DFT results

We ran GLLB-SC on ilmenite zinc metastannate (+3% (0001) biaxial strain, out-of-plane dimension fixed) (remark: doubtful) and found that its hole effective mass (harmonic mean over directions) is 4.091 mₑ.

When NaAuC2N2 (space group No. 148) ((0001) in-plane biaxial strain of -1%) is calculated with DFT (r2SCAN) (remark: doubtful), the hole effective mass (harmonic mean over directions) is 0.388 mₑ.

When LiAgCl2 (space group No. 166) (-2% [0001] uniaxial strain) is calculated with PBE+D3(BJ), the hole effective mass (harmonic mean over directions) is 0.999 mₑ, the E(ε) − E(0) is 0.853 meV/atom and the stress along the uniaxial loading direction (positive for tension) is -0.699 GPa.

When ZrO2 (space group P42/nmc) (+1% uniaxial strain along [110]) is calculated with GLLB-SC (remark: doubtful), the hole effective mass (harmonic mean over directions) is 2.252 mₑ.